DFT results

1. gas-phase dissociative ionization e⁻ + BPhCl2 → BCl2⁺ + Ph + 2 e⁻: ωB97M-V//ωB97X-D3(BJ) (remark: not checked against measurements) thermodynamic threshold energy at 0 K 12.39 eV
2. the gas-phase protolysis SiH(N(CH3)2)3 + N2H4 → SiH(N(CH3)2)2(NHNH2) + HN(CH3)2: transition-state theory with Eckart tunneling on ωB97M-V//ωB97X-D3(BJ) (remark: this method missed its lab check on rates) decadic logarithm of the fraction of reactive collisions in the infinite-pressure limit at 100 °C -20.9, decadic logarithm of the fraction of reactive collisions in the infinite-pressure limit at 200 °C -17.9, decadic logarithm of the fraction of reactive collisions in the infinite-pressure limit at 300 °C -15.8, decadic logarithm of the fraction of reactive collisions in the infinite-pressure limit at 400 °C -14.3
3. ligand-exchange pathway from HfHCl3 + BH3 to HfH2Cl2 + BH2Cl in the gas phase: collision-limit rate theory on PBE0-D3(BJ)//ωB97X-D3(BJ) (remark: not checked against measurements; no saddle was found, and the real rate may be far lower; the pair may be trapped as a complex) upper bound on log10(k_∞/cm³ molecule⁻¹ s⁻¹) at 100 °C -23.7, upper bound on log10(k_∞/cm³ molecule⁻¹ s⁻¹) at 200 °C -20.4, upper bound on log10(k_∞/cm³ molecule⁻¹ s⁻¹) at 300 °C -18.2, upper bound on log10(k_∞/cm³ molecule⁻¹ s⁻¹) at 400 °C -16.7
4. amorphous Zr2Al2O7, reaction Zr-O + H2 → Zr-H + H-O of one molecule with one Zr-O bond, at one 2.23 Å bond picked for a low transition state, with the attacked Zr bonded to 7 O, and the leaving O to 3 Zr at angles of 87° and 146° to the bond: PBE0-D3(BJ) on r²SCAN+rVV10 geometries (remark: a learned potential made the glass) calculated Γ-point band gap of the cell before the molecule is introduced 6.20 eV, calculated Γ-point band gap of the supercell in the pre-reaction complex 6.32 eV, calculated zone-center band gap of the transition-state supercell 5.77 eV, calculated E_g (supercell, Γ, product state) 5.84 eV
5. the aqueous cleavage of the Si-O bond of Si(CH3)2-O in the ring Si(CH3)2O(SiH2O)2 (a cluster model of a low-k organosilicate) by H3PO4, 3 further explicit waters, etchant at 1 mol/L, direct path with no adduct: r²SCAN-D4/SMD//B3LYP-D4 (remark: this method missed its lab check; the change with temperature is unreliable) log10 of the Eyring rate constant per bond (s⁻¹) at 80 °C and 1 M etchant -2.6, log10 of the Eyring rate constant per bond (s⁻¹) at 160 °C and 1 M etchant -1.7
6. the aqueous cleavage of the Si-N bond of Si(OH)F2-NHSiH3 (a cluster model of silicon nitride) by HF with H3PO4, 3 further explicit waters, etchant at 1 mol/L, its parts already together, associative path: ωB97M-V/C-PCM//B3LYP-D4 (remark: this method missed its lab check) ΔG of the reactant complex vs. separated reactants (25 °C) 30.8 kJ/mol, ΔG_TS1 relative to the sum of the isolated reactants (Si–F bond making, T = 25 °C) 51.2 kJ/mol, free-energy difference at 25 °C (first intermediate, an adduct, minus separated reactants) 9.2 kJ/mol, relative Gibbs energy of TS2 (hydrogen transfer, 25 °C, separated reactants as zero) 26.7 kJ/mol, Gibbs free energy of the second intermediate (adduct) relative to the separated reactants at 25 °C -15.4 kJ/mol, product-complex free energy at 25 °C, referenced to the free reactants -43.7 kJ/mol
7. clean RuAl(110) surface, ordered monolayer of the alcohol C10H5F17O (R-OH → RO* + ½ H2, R = 1H,1H,2H,2H-perfluorodecyl), 2.66 × 10¹⁴ molecules/cm², 1 per cell: BEEF-vdW on rev-vdW-DF2 geometries (remark: this kind of calculation missed its lab check; r2SCAN+rVV10's magnetism here may be an artefact; such changes were mostly too negative) work function difference (coated minus uncoated) 0.34 eV
8. amorphous In-Zn mixed oxide with a molar In-to-Zn ratio of 2:1, O atom (bonded to 3 In and 1 Zn; 3.68 Å from the defect) at interstitial H (charge -1; as a hydroxyl; nearest metals Zn at 2.5 Å, Zn at 2.6 Å, Zn at 2.6 Å, In at 2.7 Å and In at 2.8 Å): r2SCAN meta-GGA (remark: not checked against measurements; a learned potential made the glass; it may ionize in a larger cell; metals trap two of the electrons, and in HSE06 such forms are almost never as stable as charge +1; without the cell's charged background, about 0.2 eV higher per unit of positive charge; with the core hole its sign may differ) initial-state chemical shift of the O 1s binding energy from its mean in the defect-free film 0.44 eV, change in the atom's initial-state O 1s binding energy on introducing the defect 0.00 eV